First-principles data

Task: estimate the r2SCAN+rVV10 result for B2 ScZn (space group Pm-3m).
Answer: compression modulus 85 GPa